| compound | symmetry | theory | remark | mixing energy relative to MnNi$_3$ and PtNi$_3$ in the Pm$\bar{3}$m structure [meV atom⁻¹] |
|---|---|---|---|---|
| Mn1 Ni9 Pt2 | P$\bar{3}$m1 | LDA (VWN) | doubtful: it includes the strain energy of another functional's geometry | 11.95 |